DFT results

Calculations on LiRb2As7 (Cm, monoclinic) with HSEsol yield a theoretical VBM–CBM gap of 2.2 eV.
With r2SCAN, we obtain for Tl2NiLu6 (Immm, orthorhombic) an average volume per atom of 26 Å³ per atom.